Computed values

Task: estimate the HSE06 hybrid DFT result for Al₂AgNaS₄ (space group #121).
Answer: computed band gap 3.22 eV

Q: What does r2SCAN meta-GGA give for Na₃H₂F (space group #15)?
A: The average QTAIM atomic volume of Na is 9.1 Å3, the average QTAIM atomic volume of H is 16.9 Å3 and the average QTAIM atomic volume of F is 17.6 Å3.

Q: What does r2SCAN meta-GGA give for AuCaF₅ (space group #2)?
A: The computed direct band gap deformation potential ∂Eg,dir/∂ln V is -0.56 eV and the inverse volume compressibility is 17.0 GPa.

Q: What does r2SCAN meta-GGA give for Nb₁₄TaSb (space group #123)?
A: The V/N is 18.3 Å³/atom.

Task: estimate the r2SCAN meta-GGA result for Ga₂Zn₂AgCa (space group #164).
Answer: Vzz at the Ca nucleus -0.22 ×10²¹ V/m², EFG asymmetry parameter η at the Ca site 0.00, absolute value of the nuclear quadrupole coupling constant of calcium 0.214 MHz, highest Ca NQR frequency 0.046 MHz, Vzz at the Ag nucleus 0.94 ×10²¹ V/m² and EFG asymmetry parameter η at the Ag site 0.00

Task: estimate the r2SCAN+rVV10 result for MnBi₄Se₇ (space group #12).
Answer: single-crystal elastic constant C44 11.4 GPa, single-crystal elastic constant C55 21.9 GPa, single-crystal elastic constant C66 36.3 GPa, single-crystal elastic constant C15 -0.8 GPa, single-crystal elastic constant C25 1.2 GPa and single-crystal elastic constant C35 2.1 GPa

Task: estimate the r2SCAN+rVV10 shifted to the HSE06 gap result for C₂₂H₁₄Cl₂F₄N₆O₂Zn (space group #5).
Answer: static index of refraction (electronic only) 1.81, ε∞ 3.27, n at 589 nm 1.88, long-wavelength birefringence 0.234, birefringence (λ = 589 nm) 0.258 and reciprocal dispersive power 14

Q: What does r2SCAN+rVV10 give for C30H32N6O2 (space group P-1)?
A: The hole effective mass mh* at 12° from [010] is 1.6 m_e, the hole eff. mass (5° from a) is 6.2 m_e and the hole effective mass mh* at 3° from the (001) normal is 20 m_e.

Task: estimate the r2SCAN meta-GGA result for CaCuSb (space group P63/mmc).
Answer: Drude plasma frequency 0.39 eV, rms Fermi velocity ⟨v_F²⟩^(1/2) 2.75 ×10⁵ m/s, ωp,min 0.23 eV, largest principal value of ωp 0.44 eV and product of bulk resistivity and mean free path (ρ0λ) along the optimal axis 891 ×10⁻¹⁶ Ω m²

Q: What does r2SCAN+rVV10 give for SnCaP (space group #129)?
A: The DOS at the Fermi level is 0.23 per eV per atom.

Task: estimate the r2SCAN meta-GGA result for ZnBaSbF (space group #129).
Answer: ε2^inter(3 eV) 11 and ε2^inter(5 eV) 7.6

Task: estimate the r2SCAN meta-GGA result for Rb3LiCu2F9 (space group P-3m1).
Answer: mn* parallel to the (001) plane 14 m_e and effective mass of electrons along the crystallographic c axis 36 m_e

Q: What does r2SCAN meta-GGA give for Ag8Au (space group I4/mmm)?
A: The bulk modulus B is 109 GPa.

Q: What does r2SCAN meta-GGA give for In₉Rh₂K (space group #191)?
A: The PDOS(EF) of rhodium 4d orbitals per eV per atom of Rh is 0.18, the PDOS(EF) of indium 5s orbitals per eV per atom of In is 0.025 and the PDOS(EF) of indium 5p orbitals per eV per atom of In is 0.15.

Task: estimate the r2SCAN meta-GGA result for FeWV₂ (space group #51).
Answer: colour parameter L* 81, a* 2, colour coordinate b* 2 and chroma C* 3

Task: estimate the r2SCAN+U result for NaCo2F5 (space group Cmcm).
Answer: absolute value of the nuclear quadrupole coupling constant of cobalt 78.8 MHz and highest Co NQR frequency 16.1 MHz